1. TiVCP (P63mc, no. 186): r²SCAN calculated bandgap 0.00 eV
2. C5H10N2O (Cc, no. 9): r²SCAN+rVV10 shifted to the HSE06 gap n(589 nm) at 27° from c 1.55, refractive index n along [010] at λ = 589 nm 1.64, real part of the refractive index at 589 nm with the electric field 42° off the a axis 1.72
3. Fr2NaYbI6 (Fm-3m, no. 225): r²SCAN+rVV10 principal component of the electric field gradient at the francium site -0.30 ×10²¹ V/m², asymmetry parameter of the electric field gradient at Fr 0.00, principal component of the electric field gradient at the sodium site 0.02 ×10²¹ V/m², principal component of the electric field gradient at the iodine site 14.7 ×10²¹ V/m², asymmetry parameter of the electric field gradient at I 0.24, magnitude of the I quadrupole coupling constant 245 MHz
4. ScMg2Ir (Cmcm): r²SCAN orbital-resolved DOS at E_F for Sc 3d (eV⁻¹ per Sc atom) 0.76, orbital-resolved DOS at E_F for Ir 5d (eV⁻¹ per Ir atom) 0.25